DFT results

| compound | system | theory | remark | ⟨σ_ion v⟩ for Maxwellian electrons at kT_e = 2 eV [m³/s] | ⟨σ_ion v⟩ for Maxwellian electrons at kT_e = 3 eV [m³/s] | ⟨σ_ion v⟩ for Maxwellian electrons at kT_e = 5 eV [m³/s] | ⟨σ_ion v⟩ for Maxwellian electrons at kT_e = 10 eV [m³/s] |
|---|---|---|---|---|---|---|---|
| gaseous [InF3]2 | name: indium trifluoride dimer | binary-encounter-Bethe (BEB) theory on Hartree-Fock orbitals with an ωB97M-V threshold | not checked against measurements; its ionization threshold is unsure | 2.1e-17 | 3.9e-16 | 4.9e-15 | 4.3e-14 |
| gaseous GaCl2(PH3) | name: dichloro(phosphine)gallium | binary-encounter-Bethe (BEB) theory on Hartree-Fock orbitals with an ωB97M-V threshold | not checked against measurements | 4.8e-16 | 3.5e-15 | 2.1e-14 | 1e-13 |
| gaseous IrOCl2 | name: dichlorooxoiridium | binary-encounter-Bethe (BEB) theory on Hartree-Fock orbitals with an ωB97M-V threshold | not checked against measurements; its ionization threshold is unsure; Hartree-Fock's electronic state may differ from DFT's | 1.4e-16 | 1.5e-15 | 1.2e-14 | 7e-14 |
| gaseous AlCl(NH2) | name: amidochloroaluminium | binary-encounter-Bethe (BEB) theory on Hartree-Fock orbitals with an ωB97M-V threshold | not checked against measurements | 4.2e-16 | 2.7e-15 | 1.5e-14 | 6.9e-14 |
| gaseous GaMe(OSiMe3) | name: methyl(trimethylsiloxo)gallium | binary-encounter-Bethe (BEB) theory on Hartree-Fock orbitals with an ωB97M-V threshold | not checked against measurements | 5.4e-16 | 3.8e-15 | 2.4e-14 | 1.3e-13 |
| gaseous GaCl(OMe) | name: chloro(methoxo)gallium | binary-encounter-Bethe (BEB) theory on Hartree-Fock orbitals with an ωB97M-V threshold | not checked against measurements | 2.3e-16 | 1.9e-15 | 1.3e-14 | 6.7e-14 |
| gaseous PtOBr2 | name: dibromooxoplatinum | binary-encounter-Bethe (BEB) theory on Hartree-Fock orbitals with an ωB97M-V threshold | not checked against measurements; its ionization threshold is unsure; Hartree-Fock's electronic state may differ from DFT's; a ground state's spin is unsure | 2.7e-16 | 2.5e-15 | 1.7e-14 | 9.2e-14 |
| gaseous AlF2I | name: difluoroiodoaluminium | binary-encounter-Bethe (BEB) theory on Hartree-Fock orbitals with an ωB97M-V threshold | not checked against measurements | 2.3e-16 | 1.9e-15 | 1.2e-14 | 6.2e-14 |
| gaseous SiH2(OEt) | name: ethoxodihydridosilicon | binary-encounter-Bethe (BEB) theory on Hartree-Fock orbitals with an ωB97M-V threshold | not checked against measurements | 3.9e-16 | 2.5e-15 | 1.4e-14 | 7.2e-14 |
| gaseous TaF4(NH2) | name: amidotetrafluorotantalum | binary-encounter-Bethe (BEB) theory on Hartree-Fock orbitals with an ωB97M-V threshold | not checked against measurements; Hartree-Fock's electronic state may differ from DFT's | 4.8e-17 | 5.3e-16 | 5e-15 | 3.8e-14 |
| gaseous AlH(NH3) | name: amminehydridoaluminium | binary-encounter-Bethe (BEB) theory on Hartree-Fock orbitals with an ωB97M-V threshold | not checked against measurements | 1.9e-15 | 8.1e-15 | 2.9e-14 | 9.3e-14 |
| gaseous Ga(O2CH)3 | name: tris(formato)gallium | binary-encounter-Bethe (BEB) theory on Hartree-Fock orbitals with an ωB97M-V threshold | not checked against measurements | 1e-16 | 1.2e-15 | 1.1e-14 | 7.2e-14 |